hybrid DFT (HSE06) gives an O vacancy (charge +1; the missing O was bonded to 3 In; nearest metals In at 1.7 Å, In at 2.2 Å, In at 2.3 Å, Ga at 3.1 Å and Zn at 3.4 Å) in amorphous InGaZnO_x (In/Ga/Zn molar ratio 2/3/1) (remark: not checked against measurements; a learned potential made the glass) an energy relative to the mean of the two neighbouring charge states (positive if this form is never stable) of 0.86 eV.

hybrid DFT (HSE06) predicts that an O vacancy holding one H (charge 0; as H on metal; the missing O was bonded to 3 Ga; nearest metals Ga at 1.9 Å, Ga at 2.2 Å, Ga at 2.3 Å, Ga at 3.0 Å and Ga at 3.5 Å) in amorphous Ga₂O₃ (remark: not checked against measurements; a learned potential made the glass) has an energy relative to the mean of the two neighbouring charge states (positive if this form is never stable) of 1.09 eV.